First-principles data

S substituting for I in Cs5Br3I2 (space group C2/m) (1 in 6) was studied in MS-PBEl, where its net spin magnetisation per cell equals 0.999 μB and its largest on-site spin moment equals 0.513 μB.

Y6CoBi2 intermetallic (space group P-62m) was studied in PBEsol, where its mean atomic volume equals 26.6 A^3/atom.

Cd12Hg4PS15 (space group Imm2) was studied in LDA (remark: doubtful), where its largest on-site spin moment equals 0.026 μB.

the yttrium scandium aluminum nitride Y3ScAl2N6 (space group C2/m) was studied in MACE-MPA-0 (machine-learned potential), where its modulus of rigidity (Hill average) equals 89.07 GPa, its polycrystalline Young's modulus (Hill) equals 223.0 GPa, its highest Γ-point phonon frequency of the simulation cell equals 631.4 1/cm, its energy relative to the composition-weighted average of Sc2AlN3 and Y2AlN3 in their C2/m forms equals 34.04 meV/atom, its ν (Hill average) equals 0.252 and its longitudinal acoustic velocity (polycrystalline average) equals 7.391 km s⁻¹.

The (11-20) surface of Ir3Co4 (space group R3m) (5.2 Å film) was studied in PBEsol, where its magnetic moment equals 1.05 μB per atom.

Within r2SCAN, the lead cadmium telluride Pb2CdTe3 (space group P-3m1) is found to have a mean atomic volume of 32.5 A^3/atom.

Neutral aluminum on the niobium site (AlNb) (site 3 of 3) in niobium chromium aluminum carbide Nb3CrAl2C2 (space group P3m1) (32-atom supercell) was studied in MS2, where its density of states within about 0.4 eV of the Fermi energy equals 0.431 states/eV per atom.

Within PBEsol, the (101) surface of Ir8Pt intermetallic (space group I4/mmm) (13.9-Å-thick slab) is found to have a density of states within about 0.2 eV of the Fermi energy of 1.163 states/eV per atom.